Compound & Symmetry & System & Theory & Remark & Result \\
\hline
vitreous SnO2 & - & one N2 molecule, guest in the most stable position of one cell, its centre 2.24 Å from the nearest atom of the empty glass, nearest guest–host pair N–O at 2.39 Å & r²SCAN on r²SCAN+rVV10 geometries & not checked against measurements; a learned potential made the glass; for the intact gas, which may also react with the glass & ΔE_sol (free gas → dissolved state, negative if exothermic) 1.28 eV \\
Rh_i in amorphous As2Se3 & - & charge state 0, averaged over the lowest-energy site in each cell & DD-PBE0 on r²SCAN geometries & not checked against measurements; a learned potential made the glass; the guest binds to a flaw of the glass in some cells & E_sol vs. isolated Rh atom -5.43 eV \\
RuTi & Pm-3m & Cd replacing Ru, chemical-potential range limited by precipitation of the pure elements or by vacancies forming spontaneously, without other compounds as competing phases & DFT (r2SCAN) & not checked against measurements & heat of solution of bulk cadmium at the Ru-rich limit 2.72 eV; heat of solution of bulk cadmium at the Ti-rich limit 1.02 eV \\
ZrB2 & P6/mmm & Y replacing Zr & RPBE on r²SCAN geometries & not checked against measurements; may not be converged with the cell's size & dissolution energy of Y with elemental bulk Y and Zr as reference states 1.22 eV \\